DFT results

crystal & symmetry & system & method & remark & γ$_{surf}$ [J m-2] \\
\hline
orthorhombic ordered Ga$_{0.5}$Al$_{0.5}$ & Cmmm & (100)-oriented surface, d$_{slab}$ = 18.2 Å & PET-MAD-S 1.6 (machine-learned potential) & - & 0.71 \\
hexagonal close-packed Ru & - & (0001)-oriented surface, d$_{slab}$ = 8.5 Å & r2SCAN+SOC & doubtful: it includes the strain energy of another functional's geometry & 2.80 \\